First-principles data

palladium nickel phosphide PdNiP (P4/nmm), (100)-oriented surface, slab thickness = 14.3 Å
functional: HSE06
calculated electronic band gap: 0.00 eV

SrPtAgGa2 (P4/nmm)
functional: r2SCAN-L
DOS within ~0.2 eV of EF: 0.520 states/eV per atom

Mo4C3Si (Pmm2)
functional: HSE06
DOS within ~0.4 eV of EF: 0.276 states/eV per atom

Mo6Ag (Fmmm)
functional: HSE12s
calculated electronic band gap: 0.00 eV

platinum cadmium phosphide Pt5CdP (P4/mmm), neutral P on the Pt site (11-fold site), periodic cell with 28 atoms
functional: r2SCAN
DOS within ~0.4 eV of EF: 0.307 states/eV per atom

LaAl2Sn2 (Fmmm)
functional: mBEEF
volume per atom: 24.7 A^3/atom

ordered PtSe1.5Te0.5 (P3m1), neutral Se on the Pt site (site 3 of 4), periodic cell with 36 atoms
functional: OFR2
DOS within ~0.4 eV of EF: 0.296 states/eV per atom

Zr-Co-Pt compound ZrCoPt2 (P4/mmm), Cu atom occupying a Pt lattice site, 1 out of 16
functional: PBEsol
DOS within ~0.4 eV of EF: 0.621 states/eV per atom
spin polarization around the Fermi energy: -49.87 %
total spin moment per cell: 5.505 μ_B
maximum spin magnetic moment on a single atom: 0.765 μ_B

silver zinc vanadium oxide AgZnVO4 (I-4), (100)-oriented surface, slab thickness = 12.6 Å
functional: PBEsol+U
remark: doubtful: it includes the strain energy of another functional's geometry
E_surf: 0.55 J/m^2

barium lanthanum niobium oxide Ba2LaNbO6 (C2/m), Bi atom occupying a Nb lattice site, 1 out of 4
functional: rev-vdW-DF2
remark: doubtful: it includes the strain energy of another functional's geometry
ΔE_sub: 6.25 eV

Ba-Zn-In compound BaZnIn3 (I4mm), Hg atom occupying a Zn lattice site, 1 out of 5
functional: r2SCAN
DOS within ~0.4 eV of EF: 0.352 states/eV per atom

barium cobalt silicide BaCoSi (P4/nmm)
functional: r2SCAN+rVV10
remark: doubtful: it includes the strain energy of another functional's geometry
formation energy from the elements: -0.41 eV/atom

Ta-Mo compound Ta3Mo4, thin film exposing the (001) face, approx. thickness: 11 Å, orientation: {100} (parent cubic basis), substitution: Nb for outermost Mo
functional: PBEsol
average nearest-neighbor distance ⟨dNN⟩: 2.764 Å
thickness d from the bottommost to the topmost atom: 9.745 Å
minimum distance d_min from a substitution site to any atom in the rest of the slab: 2.803 Å

Y4Se3S (Pm-3m), Ti substituting for Y (next to 6 Se), 1 in 16
functional: PBEsol
remark: doubtful
ΔE_sub: 2.01 eV

LaRuPdSi2 (I-4m2), Y substituting for La, 1 in 9
functional: PBEsol
ΔE_sub: -0.25 eV

strontium rhodium arsenide SrRhAs (P2_13), (001)-oriented surface, slab thickness = 9.7 Å
functional: mBEEF
calculated electronic band gap: 0.00 eV

aluminium oxide (Al2O3) (P6_3/mmc), neutral Al-site vacancy (5-fold site), 40-atom supercell, Al-rich conditions
functional: HSE06
remark: doubtful: it includes the strain energy of another functional's geometry
ΔEf: 13.37 eV

Ru-Co compound Ru2Co5 (R-3m), (10-11)-oriented surface, slab thickness = 11.0 Å
functional: AM05
remark: doubtful: it includes the strain energy of another functional's geometry
E_surf: 2.87 J/m^2

calcium scandium antimonide CaScSb (I4/mmm)
functional: SevenNet-0 (machine-learned potential)
compression modulus: 45 GPa

silver copper aluminum telluride AgCuAl2Te4 (I-42m), (100)-oriented surface, slab thickness = 9.1 Å
functional: MACE-MPA-0 (machine-learned potential)
E_surf: 0.61 J/m^2

Zr-Pd compound Zr3Pd5 (P4/mmm), neutral Zr on the Pd site (site 2 of 3), periodic cell with 32 atoms
functional: MS1
DOS within ~0.4 eV of EF: 0.651 states/eV per atom

Cu4P4As3N5 (P1)
functional: PET-MAD-S 1.6 (machine-learned potential)
elastic-constant Debye temperature TD: 435.4 K

Ti2V2CN3(11-20) surface (R-3m), slab thickness = 4.4 Å
functional: HSE06
remark: doubtful: it includes the strain energy of another functional's geometry
E_surf: 2.83 J/m^2

In4Ga4Se5Te3 (Pm), neutral Ga on the In site (site 1 of 4), 32-atom supercell, elemental reference states
functional: PET-OMat-S+D3(BJ) (machine-learned potential)
ΔEf: -0.09 eV

Ba-Sr-Au compound Ba5Sr2Au2 (P-3m1), (11-20)-oriented surface, slab thickness = 4.5 Å
functional: AM05
vacuum work function: 0.72 eV

ZnIn2GeO6 (R3), Mg atom occupying an In lattice site (site 1 of 2), 1 out of 8
functional: PBEsol
remark: doubtful
total spin moment per cell: 0.468 μ_B
maximum spin magnetic moment on a single atom: 0.027 μ_B

thallium mercury bromide Tl2HgBr4 (C2/m)
functional: PBEsol
lowest optical-branch frequency at the BZ center (negative for an imaginary mode): 20.98 cm⁻¹
average high-frequency dielectric constant: 5.500
orientationally averaged refractive index in the long-wavelength limit: 2.345

yttrium scandium indium nitride Y3Sc3In2N8 (P2/m), C atom occupying a N lattice site (next to 1 In, 2 Sc and 3 Y), 1 out of 16
functional: SCAN+rVV10
remark: doubtful: it includes the strain energy of another functional's geometry
ΔE_sub: 4.14 eV

In4TeSe2S (Pm), Sn atom occupying an In lattice site (site 4 of 8), 1 out of 16
functional: r2SCAN+D3(BJ)
lattice parameter a: 7.068 Å
lattice parameter b: 4.081 Å
cell length c: 17.07 Å
mean distance between the dopant and its 4 nearest neighbours: 2.751 Å
ΔV_atom/V_atom: 0.873 %

YLuNb2O8 (P2), neutral O vacancy (site 4 of 4), 24-atom cell
functional: r2SCAN
remark: doubtful: a label or description may not fit the structure that was computed
average outward movement of the atoms coordinating the defect site: -0.156 Å

NiIn3 (P42/mnm)
functional: r2SCAN
compression modulus: 69 GPa

yttrium palladium silicide Y2Pd5Si2 (P4/mmm), Sn atom occupying a Si lattice site, 1 out of 8
functional: r2SCAN+SOC
DOS within ~0.4 eV of EF: 0.331 states/eV per atom